Computed values

crystal, space group, functional, formation energy per atom [eV atom⁻¹], experimental value
Bi7Cd16ScSb8O48, R3, r2SCANh, -1.5, -
orthorhombic BaSrSiS₄, Pnma, HSE, -1.7, -
monoclinic Pb₃SiO₅, P2₁, r²SCAN, -1.9, -
orthorhombic Cs₂CuNbSe₄, Fddd, r2SCAN+rVV10, -1.2, -
orthorhombic YPdAg, Pnma, r²SCAN, -0.6, -
rhombohedral InGeTe₃, R-3, r2SCAN+rVV10, -0.3, -
rhombohedral BiInTe₂, R3m, r2SCAN+rVV10, -0.2, -
Gd15Cu16ScO48, R3, HSE, -1.9, -
Ag2GeTe2S, Cmc21, r²SCAN, -0.1, -
monoclinic Ba₂Au₂In, C2/c, r²SCAN, -0.7, -
monoclinic Gd₈TaNb₇O₃₂, C2, r²SCAN, -3.4, -
tetragonal ZrCu₄Si₂, P4₂/mnm, r²SCAN, -0.4, -
Mg4Zn12Te15Se, Cm, HSEsol, -0.7, -
tetragonal GaAlP₂, P-4m2, HSE06+D3, -0.6, -
cubic Hf₃GaC, Pm-3m, r²SCAN, -0.5, -
tetragonal CdZn₁₅Be₁₆Se₃₂, I-4, B3LYP, -0.9, -
stannite-type Cu₂HgGeS₄, -, r²SCAN, -0.4, -
monoclinic La₅Bi₂O₁₂, C2/m, r²SCAN, -2.8, -
triclinic Cu₂ZnSnTeSe₃, P1, r2SCAN+rVV10, -0.4, -
Hf3ZrO, R-3, r²SCAN, -1.2, -
monoclinic CsHf₂Br₉, P2/c, r2SCAN+rVV10, -1.7, -
LiLuW2O8, P2/c, r²SCAN, -2.7, -
hexagonal BaPt₅, P6/mmm, HSE, -0.5, -
orthorhombic Sc₄AsTe₃, Cmmm, r²SCAN, -1.4, -
cubic Mg₁₄Ag₁₃, Pm-3m, r²SCAN, -0.2, -
tetragonal WMoSi₄, P4/mmm, r²SCAN, -0.4, -
double perovskite Ba₂LuNbO₆, -, r²SCAN, -3.4, -
monoclinic Sr₂InF₇, P2₁/c, r²SCAN, -3.7, -
orthorhombic LaNi₄Cu, Cmmm, GGA-PBEsol, -0.3, "LaNi4Cu (P6/mmm): formation enthalpy -34.2 kcal/mol (298 K, aluminum solution calorimetry)"
monoclinic Cd₂ZnSe₃, Cc, r2SCAN+rVV10, -0.8, -
tetragonal CuGa₃As₂Se₂, P-4m2, HSE06+D3, -0.5, -
BaCuO2(O2), P-1, r2SCAN+U, -1.3, -